{"compound": "Si-terminated HfSi(210) slab with SiBrI2 adsorbed (bulk axes b < c < a)", "method": "rev-vdW-DF2", "remark": "some starts fell apart, so it may be short-lived", "shortest Si-Hf distance (adsorbate Si, surface Hf) [Å]": 2.64, "shortest I-Hf distance (adsorbate I, surface Hf) [Å]": 2.94, "Br–Si bond length in the adsorbate [Å]": 2.29, "maximum Si-I bond length within the adsorbate [Å]": 2.74}